{"formula": "adsorbate-free Au(111) surface", "case": "ordered monolayer of the phosphonic acid C11H25O4P (R-PO(OH)2 → RPO3H* + ½ H2, R = 11-hydroxyundecyl), Γ = 3.43 molecules nm⁻², 1/cell", "xc": "r2SCAN+rVV10 on rev-vdW-DF2 geometries", "remark": "this kind of calculation missed its lab check; such changes were mostly too negative; without the herringbone reconstruction", "work function difference (coated minus uncoated) [eV]": 0.23}
{"formula": "(100)-oriented Si0.5Ge0.5 with a 2×1 surface whose dimer atoms each carry one H", "case": "etch step (*Ge)2(*SiH)Ge• + NF3(g) → (*Ge)2(*SiH)GeF + NF2(g) (the dangling bond taking F from NF3), cell area 1.22 nm²", "xc": "r2SCAN+rVV10", "remark": "its k-points omit Γ, so the gap may be too wide; one random arrangement of the alloy", "position of the slab's lowest empty electronic level after the step and loss of any gaseous product (vacuum level set to zero) [eV]": -3.73}
{"formula": "amorphous In-Ga-Zn oxide (In:Ga:Zn = 1:4:1)", "case": "In atom (bonded to 5 O; 3.41 Å from the defect) at interstitial H (charge -1; as a hydroxyl; nearest metals Zn at 2.4 Å, Ga at 2.5 Å, Zn at 2.6 Å, Ga at 2.6 Å and In at 3.1 Å)", "xc": "LAK on r2SCAN geometries", "remark": "such values missed their lab check, which had only other elements; a learned potential made the glass; metals trap two of the electrons, and in HSE06 such forms are almost never as stable as charge +1; includes a lasting rearrangement of the glass", "¹¹⁵In NMR quadrupolar coupling parameter C_Q [MHz]": -198}
{"formula": "regular O atom (as a self-trapping site) near the interface of amorphous Al2O3 on amorphous InGa3Zn2O8", "case": "within a-Al2O3, 1.9 Å beyond interface 2, first shell of 2 Al", "xc": "HISS", "remark": "one site in one model; the same calculation in HSE06 missed its lab check", "effective Hubbard correlation energy U of the defect at charge +1 [eV]": -0.06}
{"formula": "amorphous HfAl2O5", "xc": "DD-PBE0 on r2SCAN+rVV10 cells", "remark": "a learned potential made the glass", "calculated E_gap with localized tail states counted [eV]": 7.15}
{"formula": "amorphous In-Ga-Zn oxide (In:Ga:Zn = 5:1:3)", "case": "O atom (bonded to 3 In; 3.23 Å from the defect) at an O vacancy with one H 2.4 Å away (charge -1; as H on metal; the missing O was bonded to 2 In, 1 Ga and 1 Zn; the metals nearest to the vacant site are In at 1.5 Å, In at 1.8 Å, Zn at 2.6 Å, Ga at 2.9 Å and Zn at 3.7 Å)", "xc": "r2SCAN meta-GGA", "remark": "not checked against measurements; a learned potential made the glass; it may ionize in a larger cell; metals trap two of the electrons, and in HSE06 such forms are almost never as stable as charge +1; without the cell's charged background, about 0.2 eV higher per unit of positive charge; with the core hole its sign may differ", "initial-state ΔBE(O 1s) vs. the O mean in the defect-free film [eV]": -0.67, "initial-state oxygen 1s core-electron binding energy minus that of the same atom without the defect [eV]": -0.26}
{"formula": "TaN", "sg": "P-6m2", "case": "vacancy-mediated migration of lithium, replacing tantalum, with a tantalum-site vacancy as its partner", "xc": "r2SCAN meta-GGA", "remark": "this method missed its lab check; a structure wasn't relaxed in its final electronic state", "activation energy of diffusion at a fixed vacancy concentration [eV]": 2.01}
{"formula": "oxygen-vacancy–fluorine complex near the interface of a-Al2O3-capped β-Ga2O3(-201)", "case": "a-Al2O3 side of interface 1, d = 3.1 Å", "xc": "HISS", "remark": "one site in one model; a lower structure may be missing; not checked against measurements", "binding energy (positive if bound) relative to a free F atom (Fermi level at the VBM of β-Ga2O3) [eV]": 1.51, "binding energy (positive if bound) relative to a free F atom (Fermi level at mid-gap of β-Ga2O3) [eV]": 4.19, "binding energy (positive if bound) relative to a free F atom (Fermi level at the CBM of β-Ga2O3) [eV]": 6.86}
{"formula": "amorphous gallium zinc oxide with an atomic Ga:Zn ratio of 1:5", "case": "Zn atom (neighbours O at 1.86, 1.94, 2.19 and 2.26 Å; nearest metal Zn at 2.84 Å; 2.59 Å from the defect) at interstitial H (charge +1; as a hydroxyl; nearest metals Zn at 2.5 Å, Ga at 2.5 Å, Zn at 2.5 Å, Zn at 2.6 Å and Zn at 2.7 Å)", "xc": "LAK ΔSCF on r2SCAN geometries", "remark": "not checked against measurements; a learned potential made the glass; without the cell's charged background, about 0.2 eV higher per unit of positive charge", "ΔBE(Zn 2p) relative to the Zn mean in the defect-free film [eV]": 0.80}
{"formula": "Nb4N3", "sg": "I4/mmm", "case": "Zn solute, chemical-potential range limited by precipitation of the pure elements or by vacancies forming spontaneously, without other compounds as competing phases", "xc": "RPBE on r2SCAN geometries", "remark": "the same calculation in r2SCAN missed its lab check", "activation energy for Nb-vacancy-mediated diffusion at equilibrium under Nb-rich conditions, referenced to the most stable site [eV]": 4.51, "N-rich equilibrium activation enthalpy of diffusion via V_Nb, with its most stable site as the zero of energy [eV]": 3.14}
{"formula": "transfer of one hydrogen atom from CH3OH* to the surface, leaving CH2OH*, on Mo(321) initially covered with 2.4 Cp rings/nm²", "case": "supercell area of 1.67 nm²", "xc": "optB88-vdW//rev-vdW-DF2", "remark": "not checked against measurements; the layer has a lower arrangement that the search missed", "ΔE of reaction with adsorbates at infinite separation [eV]": -0.25}
{"formula": "amorphous Ga2O3", "case": "Ga atom (bonded to 4 O; 1.45 Å from the defect) at an O vacancy (charge +2; the missing O was bonded to 3 Ga; nearest metals Ga at 1.4 Å, Ga at 2.0 Å, Ga at 2.3 Å, Ga at 2.7 Å and Ga at 3.3 Å)", "xc": "LAK on r2SCAN geometries", "remark": "such values missed their lab check; a learned potential made the glass", "C_Q(⁷¹Ga) [MHz]": -16.3}
{"formula": "SiO2(101) (α-cristobalite) with a surface hydroxyl density of 4.9 nm⁻² in the form of single silanols", "case": "etch step (*O)3Si(OH) + HF(g) + NH3(g) → (*O)2SiF(OH) + *OH + NH3(g) (HF breaking the Si-O back bond, with NH3 as the proton's relay), 1.63 nm² supercell", "xc": "rev-vdW-DF2//r2SCAN+rVV10", "remark": "not checked against measurements; a proton is already shared or passed in the adsorbed state; other bonds change too", "E_ads of both molecules together before reaction (negative if bound) [eV]": -1.81}
{"formula": "5-layer stack of H-MoTe2 in AbA BcB AbA BcB CaC stacking", "case": "bottom-up stacking notation, uppercase anions", "xc": "rev-vdW-DF2 with spin-orbit coupling", "remark": "not checked against measurements", "E_CBM(0.63 Γ→K) − E_vac (top side) [eV]": -4.229, "fraction of the CBM state localized on layer 1 from the bottom [%]": 12, "fraction of the CBM state localized on layer 2 from the bottom [%]": 25, "fraction of the CBM state localized on layer 3 from the bottom [%]": 39, "fraction of the CBM state localized on layer 4 from the bottom [%]": 20, "fraction of the CBM state localized on layer 5 from the bottom [%]": 5}
{"formula": "the reaction SiH2F2* → SiHF2* + H* on Ir(100)", "xc": "harmonic transition-state theory on optB88-vdW//rev-vdW-DF2", "remark": "the same calculation in rev-vdW-DF2 missed its lab check on barriers; it probably has a faster way to split; no saddle, as the path falls straight to the products; a reactant or product has no intact minimum", "log10 of the site-normalized backward rate constant in s⁻¹ at unit coverages, 300 °C": -1.4}
{"formula": "inward diffusion of H at the TiN(100) surface", "case": "hydrogen coverage 1.4 nm⁻², from the most favorable site at most 2.15 Å beneath the surface to the most favorable one 2.15–4.3 Å beneath it, neglecting quantum tunneling", "xc": "RPBE + harmonic transition-state theory on rescaled rev-vdW-DF2 geometries and vibrations", "remark": "not checked against measurements", "common logarithm of the first-order rate constant (s⁻¹) at 200 °C": 1.9, "common logarithm of the first-order rate constant (s⁻¹) at 300 °C": 3.9, "common logarithm of the first-order rate constant (s⁻¹) at 400 °C": 5.3}
{"formula": "protolysis of Hf(N(CH3)2)4 by HI in the gas phase, giving Hf(N(CH3)2)3I and HN(CH3)2", "xc": "PW6B95-D3(BJ)//ωB97X-D3(BJ)", "remark": "the same calculation in ωB97M-V missed its lab check on transition metals' reaction enthalpies", "heat of reaction ΔH at 298 K [kJ mol⁻¹]": -116.0}
{"formula": "bare β-Si3N4 (10-10) surface", "case": "surface N atom (bonded to 3 Si; 2.0 Å below the adsorbate-free surface's top heavy atom; N-Si 1.75 to 1.77 Å) beside intact adsorbed Hf(NMe2)4, surface coverage 0.76 nm⁻²", "xc": "r2SCAN on r2SCAN+rVV10 geometries", "remark": "at best metastable, as a reacted form is lower; a bond of the surface opens", "Bader charge on N in the ground state [e]": -2.31, "QTAIM charge of N in the presence of the core hole, including the hole's charge [e]": -1.74}
{"formula": "shorted MIM capacitor with a wurtzite Al0.67Sc0.33N(0001) dielectric and Pt(111) electrodes", "case": "8 cation planes thick, ordered alloy with zigzag chains of the rarer cation, fcc Pt strained to fit the film, abrupt single-domain model, with Ga in place of all the outermost cations at its top interface, at the bottom electrode", "xc": "spin-polarized r2SCAN+rVV10 on geometries relaxed without spin", "remark": "the same calculation in r2SCAN+rVV10 missed its lab check; includes any change in the interface's bonding", "ferroelectric modulation of the electron barrier height (polarisation away from minus towards the electrode) [eV]": -0.43}
{"formula": "atomic hydrogen on the aluminum/cobalt-terminated CoAl(110) surface precovered with iodine at 3.3 atoms/nm²", "case": "supercell area of 0.91 nm²", "xc": "r2SCAN+rVV10//rev-vdW-DF2", "remark": "the same calculation in rev-vdW-DF2 missed its lab check on clean surfaces; the slab's lower magnetic state isn't used", "formation energy referenced to gas-phase H2 [eV]": -0.99, "ΔE_ads relative to the clean surface (positive = weaker adsorption) [eV]": -0.13}
{"formula": "reaction Ru(dmpd)2* + H* → Ru(dmpd)* + Hdmpd* on Ru(0001) precovered with 10.1 H per nm²", "case": "1.59 nm² cell, Hdmpd: 2,4-dimethyl-1,3-pentadiene, dmpd: 2,4-dimethylpentadienyl", "xc": "r2SCAN+rVV10//rev-vdW-DF2", "remark": "the same calculation in rev-vdW-DF2 missed its lab check on clean surfaces' barriers; the barrier may be far too high, as the path may not begin at the reactant's lowest pose; the layer rearranges into a higher form than its reference, and a lower one may exist; the search may have missed a lower arrangement of the layer; the path may rise further; a lower path may have been missed; only an estimate, as no saddle converged", "activation barrier from reactants adsorbed at infinite separation [eV]": 1.34}
{"formula": "tetragonal (P42/nmc) HfO2 with Pr on 18.8% of the cation sites and compensating vacancies on 4.69% of the O sites", "case": "stress-free, one quasi-random Hf26Pr6O61 cell", "xc": "r2SCAN+rVV10", "remark": "not checked against measurements; the tetragonal cell is distorted, and is tetragonal only on average; nearer to cubic than to tetragonal", "Hill bulk modulus, B_H [GPa]": 189, "arithmetic mean of the Voigt and Reuss shear moduli [GPa]": 79}
{"formula": "a-InGaZnO (In:Ga:Zn = 4:1:1)", "case": "In atom (bonded to 5 O; 3.31 Å from the defect) at an O vacancy with one H 2.6 Å away (charge -1; as H on metal; the missing O was bonded to 3 In and 1 Zn; the metals nearest to the vacant site are Ga at 1.7 Å, In at 1.7 Å, In at 2.5 Å, In at 2.9 Å and Zn at 3.2 Å)", "xc": "HSE06 on r2SCAN geometries", "remark": "such values missed their lab check, which had only other elements; a learned potential made the glass; metals trap two of the electrons, and in HSE06 such forms are almost never as stable as charge +1; the sign means little, as η is near 1", "¹¹⁵In NMR quadrupolar coupling parameter C_Q [MHz]": 69}
{"formula": "AlH2* + CuCl* → AlH2Cl* + Cu* over Al/Cu-terminated η2-CuAl(001), axes labelled so that b < c < a", "xc": "rev-vdW-DF2", "remark": "this method missed its lab check; the saddle is only one stage's, and another may be higher; DFT didn't follow the whole path", "activation barrier from reactants adsorbed at infinite separation [eV]": 0.30}